(100)-oriented Rb2NaMnF6 surface (I4/mmm), 11.7 Å film by GGA-PBEsol -> highest spin moment of any atom 3.328 μ_B
(100)-oriented Ta2WB2 surface (P4/mbm), 15.2 Å film by GGA-PBEsol -> average DOS within approximately ±0.2 eV of the Fermi level 0.412 states/eV per atom
(110)-oriented TiVZn4 surface (P4/mmm), 7.7 Å film by r²SCAN (remark: doubtful) -> WF 4.1 eV
(100)-oriented BaAgBiS3 surface (P2_1/m), 8.2 Å film by r2SCAN+D3(BJ)-ATM -> surface energy per unit area 0.6 J/m2
Ge2SeTe (Pmc2_1), isolated sheet, 1 layer by r2SCAN+rVV10 -> cleavage energy 0.4 J/m2
Ga4Al2PSb5 (R3) by GGA-PBEsol -> mean atomic volume 27 Å³/atom
Hf3IrAu2Al3 (P-62m), (10-10) surface, 5.8 Å film by HSE -> average DOS within approximately ±0.2 eV of the Fermi level 0.512 states/eV per atom
Ta3TiVC5 (I4mm) by HSE -> average DOS within approximately ±0.4 eV of the Fermi level 0.313 states/eV per atom
orthorhombic Sr2Si, neutral point defect H_i, 24-atom cell, Sr-rich by GGA-PBEsol -> formation energy 0.3 eV
AsP3 (Cm), isolated sheet, 4 layers by r2SCAN+D3(BJ) (remark: doubtful) -> electron affinity (EA) 5.1 eV
(10-10)-oriented Ti6BP2 surface (P-62m), 11.3 Å film by BLYP -> average DOS within approximately ±0.2 eV of the Fermi level 1.059 states/eV per atom
MoNiCu (P-6m2), (11-20) surface, 10.2 Å film by r²SCAN -> average DOS within approximately ±0.2 eV of the Fermi level 0.968 states/eV per atom
(100)-oriented Ca2SnS4 surface (Pbam), 17.6 Å film by PET-OMat-S (machine-learned potential) -> surface energy per unit area 0.8 J/m2
BaCaZnTe3 (Cmcm), neutral Te vacancy (5-fold site), 36-atom cell, from the pure elements by GGA-PBEsol -> formation energy 2.4 eV
(11-20)-oriented IrF3 surface (R-3c), 9.9 Å film by GGA-PBEsol -> valence band maximum below the vacuum level 6.8 eV
(100)-oriented beta-RbCrCl3 surface, 18.0 Å film by HSE (remark: not the ground state) -> calculated energy band gap 3.0 eV
Pt5Ag (Cmmm) by vdW-DF-C09 (remark: doubtful: it includes the strain energy of another functional's geometry) -> E_f 0.0 eV/atom
Ba2MgF6 (P-3m1) by M06-HF -> calculated maximum gap around the Fermi energy 17.63 eV, calculated E_LUMO − E_HOMO 17.63 eV
Sr2YSbO6 (R-3) by vdW-DF2 -> calculated energy band gap 4.1 eV
Pt4AgCu5, (101) film, about 8 Å thick ({501} on the underlying tetragonal axes), with Ni for the outermost Cu by GGA-PBEsol -> average DOS within approximately ±0.2 eV of the Fermi level 0.973 states/eV per atom, spin polarization near the Fermi level -13.65 %, highest spin moment of any atom 0.574 μ_B
NpAsS (P4/nmm), neutral H interstitial, 24-atom cell by v2-sregTM -> average DOS within approximately ±0.4 eV of the Fermi level 0.804 states/eV per atom, spin polarization near the Fermi level 70.04 %, M_tot per cell 27.9 μ_B, highest spin moment of any atom 3.521 μ_B
(100)-oriented Hg2ZnS3 surface (Cmc2_1), 12.1 Å film by HISS -> valence band maximum below the vacuum level 6.7 eV
YZnGeN3 (Cc), In substituting for Ge, 1 in 6 by r2SCAN+D3(BJ)-ATM -> M_tot per cell 1 μ_B, highest spin moment of any atom 0.353 μ_B
ScCoAl5 (P4/mmm), Mn substituting for Co, 1 in 4 by TM -> average DOS within approximately ±0.4 eV of the Fermi level 0.396 states/eV per atom